First-principles data

Crystal, Symmetry, Functional, E_form [eV/atom]
K4Rh3IrS8, R-3m, DFT-r2SCAN, -0.93